Computed values

crystal  symmetry  functional  net magnetic moment μ [μB per atom]
BaCaTe₂  R3̄m, no. 166  r²SCAN+rVV10  0.00
CsH₃Pb  Pm3̄m, no. 221  r²SCAN+rVV10  0.00